Calculated properties

## As2 Ba1 Sr2 (P3̄m1), Hᵢ
r2SCAN+rVV10 with HSE06 band edges results
(-1/+1) thermodynamic transition level above the valence band edge: 1.01 eV
(-1/+1) thermodynamic transition level below the conduction band edge: 1.01 eV